DFT results

Q: What does DFT (PBEsol) give for Rb3AlH6 (No. 225)?
A: The lowest optical-branch frequency at the BZ center (negative for an imaginary mode) is -167.7 cm-1, the ⟨ε∞⟩ is 3.302, the directionally averaged long-wavelength refractive index is 1.817 and the optical birefringence (extraordinary minus ordinary) is 0.000.

Task: estimate the r²SCAN+D3(BJ) result for RbNaTeCl6 (No. 149) (under uniaxial strain of -3.6% in the [1-100] direction).
Answer: lowest optical-branch frequency at the BZ center (negative for an imaginary mode) 11.64 cm-1, ⟨ε∞⟩ 2.855 and directionally averaged long-wavelength refractive index 1.690

Task: estimate the SevenNet-0 (machine-learned potential) result for TiPb2O6 (No. 162).
Answer: lowest optical-branch frequency at the BZ center (negative for an imaginary mode) 19.81 cm-1

Task: estimate the HSE06 hybrid DFT result for W2GaC (No. 194) (pressure: 4.5 GPa).
Answer: lowest optical-branch frequency at the BZ center (negative for an imaginary mode) 61.35 cm-1

Q: What does r2SCAN meta-GGA give for silicon ditelluride (No. 122) (under uniaxial strain of +1.6% in the [001] direction)?
A: The lowest optical-branch frequency at the BZ center (negative for an imaginary mode) is 46.62 cm-1, the lattice thermal conductivity at room temperature, averaged over x, y and z is 3.035 W/m-K, the in-plane (⊥ c) lattice thermal conductivity at room temperature is 2.735 W/m-K, the c-axis phonon thermal conductivity κph at room temperature is 3.635 W/m-K and the average κL at room temperature (isotopically pure) is 3.138 W/m-K.

Task: estimate the r2SCAN meta-GGA result for Na2Pd3Se4 (Fmmm).
Answer: lowest optical-branch frequency at the BZ center (negative for an imaginary mode) -34.16 cm-1

Q: What does PET-OMat-S (machine-learned potential) give for Nb2FePtSn2 (I-42d) (-3% biaxial strain in the (100) plane)?
A: The lowest optical-branch frequency at the BZ center (negative for an imaginary mode) is 87.77 cm-1.

Task: estimate the r2SCAN meta-GGA result for Sr2Ru2NiIrAs4 (No. 21).
Answer: lowest optical-branch frequency at the BZ center (negative for an imaginary mode) 44.86 cm-1

Task: estimate the DFT-LDA result for half-Heusler HfCoBi (F-43m).
Answer: lowest optical-branch frequency at the BZ center (negative for an imaginary mode) 155.1 cm-1

Q: What does r²SCAN+D3(BJ) give for SrCa3S4 (No. 123) (under uniaxial strain of +1.5% in the [110] direction)?
A: The lowest optical-branch frequency at the BZ center (negative for an imaginary mode) is 74.49 cm-1, the ⟨ε∞⟩ is 4.516 and the directionally averaged long-wavelength refractive index is 2.125.

Q: What does DFT (PBEsol) give for In2B2AsP3 (No. 156)?
A: The lowest optical-branch frequency at the BZ center (negative for an imaginary mode) is -38.35 cm-1.

Task: estimate the DFT (PBEsol) result for Ta3Nb5 (P4/mmm).
Answer: lowest optical-branch frequency at the BZ center (negative for an imaginary mode) 30.82 cm-1, basal-plane ρe-ph at room temperature 17.23 μΩ cm, phonon-limited resistivity along the c axis at room temperature 18.45 μΩ cm, electron-phonon coupling constant λ 1.150 and mean free path le of conduction electrons at room temperature 2.737 nm

Task: estimate the DFT (PBEsol) result for Zn6S5Se (No. 21).
Answer: lowest optical-branch frequency at the BZ center (negative for an imaginary mode) 76.28 cm-1, lattice thermal conductivity at room temperature, averaged over x, y and z 21.66 W/m-K and average κL at room temperature (isotopically pure) 23.14 W/m-K

Q: What does DFT (PBEsol) give for Ti2PtRhCu2Al2 (No. 115)?
A: The lowest optical-branch frequency at the BZ center (negative for an imaginary mode) is 63.07 cm-1, the basal-plane ρe-ph at room temperature is 76.44 μΩ cm, the phonon-limited resistivity along the c axis at room temperature is 77.01 μΩ cm, the electron-phonon coupling constant λ is 0.568 and the mean free path le of conduction electrons at room temperature is 2.126 nm.

Task: estimate the PET-OMat-S (machine-learned potential) result for Cr2PtAu5 (No. 139).
Answer: lowest optical-branch frequency at the BZ center (negative for an imaginary mode) 53.84 cm-1

Task: estimate the HSE06 hybrid DFT result for InB3Sb2As2 (No. 38) (biaxial ε∥ = -4.5%, (001) plane).
Answer: lowest optical-branch frequency at the BZ center (negative for an imaginary mode) 26.82 cm-1

Q: What does DFT (PBEsol) give for KRbRuO2Cl4 (No. 119) (remark: doubtful: two programs disagree under PBEsol)?
A: The lowest optical-branch frequency at the BZ center (negative for an imaginary mode) is -117.8 cm-1.

Task: estimate the r2SCAN meta-GGA result for RbCa2Cl5 (No. 71) (+1.2% shear deformation between [010] and [100]).
Answer: lowest optical-branch frequency at the BZ center (negative for an imaginary mode) 43.65 cm-1

Q: What does DFT (PBEsol) give for L12 Ni3Co (No. 221) (+2.4% (001) biaxial strain, out-of-plane dimension fixed)?
A: The lowest optical-branch frequency at the BZ center (negative for an imaginary mode) is 182.4 cm-1.

Q: What does r2SCAN meta-GGA give for TaPt2 (No. 63) (under uniaxial strain of +1.5% in the [100] direction)?
A: The lowest optical-branch frequency at the BZ center (negative for an imaginary mode) is 48.76 cm-1.

Q: What does DFT (PBEsol) give for AlHfZn (I4mm)?
A: The lowest optical-branch frequency at the BZ center (negative for an imaginary mode) is 132.5 cm-1, the basal-plane ρe-ph at room temperature is 16.73 μΩ cm, the phonon-limited resistivity along the c axis at room temperature is 44.75 μΩ cm, the electron-phonon coupling constant λ is 0.458 and the mean free path le of conduction electrons at room temperature is 5.900 nm.

Task: estimate the r2SCAN meta-GGA result for BeZn5S6 (P3m1).
Answer: lowest optical-branch frequency at the BZ center (negative for an imaginary mode) 45.53 cm-1

Q: What does PET-MAD-S 1.6 (machine-learned potential) give for Ba2Mg (No. 139)?
A: The lowest optical-branch frequency at the BZ center (negative for an imaginary mode) is 53.75 cm-1.

Task: estimate the r2SCAN meta-GGA result for chalcostibite CuSbS2 (Pnma) (-2.4% biaxial strain in the (001) plane).
Answer: lowest optical-branch frequency at the BZ center (negative for an imaginary mode) 34.08 cm-1

Task: estimate the DFT (PBEsol) result for KLuO2 (No. 194).
Answer: lowest optical-branch frequency at the BZ center (negative for an imaginary mode) 41.61 cm-1, ⟨ε∞⟩ 3.747, directionally averaged long-wavelength refractive index 1.936 and optical birefringence (extraordinary minus ordinary) -0.158

Task: estimate the PET-OMat-S (machine-learned potential) result for ThSi2-type YSi2 (I41/amd).
Answer: lowest optical-branch frequency at the BZ center (negative for an imaginary mode) 96.64 cm-1

Q: What does DFT (PBEsol) give for FeNi2ZnN (No. 123)?
A: The lowest optical-branch frequency at the BZ center (negative for an imaginary mode) is 144.3 cm-1.

Task: estimate the r2SCAN meta-GGA result for Cd2Sc3InO8 (No. 166) (biaxial ε∥ = -3.6%, (0001) plane).
Answer: lowest optical-branch frequency at the BZ center (negative for an imaginary mode) 90.74 cm-1, ⟨ε∞⟩ 4.210, directionally averaged long-wavelength refractive index 2.052 and optical birefringence (extraordinary minus ordinary) 0.071

Q: What does DFT-LDA give for HgSnSe (No. 156)?
A: The lowest optical-branch frequency at the BZ center (negative for an imaginary mode) is 78.70 cm-1.

Task: estimate the MACE-MPA-0 (machine-learned potential) result for SrMoF6 (I4/m) (-1% uniaxial strain along [110]).
Answer: lowest optical-branch frequency at the BZ center (negative for an imaginary mode) 16.60 cm-1

Q: What does r2SCAN meta-GGA give for β-copper(I) tetraiodomercurate(II) (+3% strain along the [001] axis, no transverse cell relaxation)?
A: The lowest optical-branch frequency at the BZ center (negative for an imaginary mode) is 36.43 cm-1.

Task: estimate the r2SCAN meta-GGA result for scheelite calcium tungstate (+0.75% shear deformation between [001] and [110]).
Answer: lowest optical-branch frequency at the BZ center (negative for an imaginary mode) 84.80 cm-1, ⟨ε∞⟩ 3.606 and directionally averaged long-wavelength refractive index 1.899
When unstrained CaWO4 (I41/a) is measured, the refractive index is 1.92 (at 430 nm). When unstrained CaWO4 (scheelite, I41/a) is measured, the electronic permittivity is 3.65 (in the basal plane).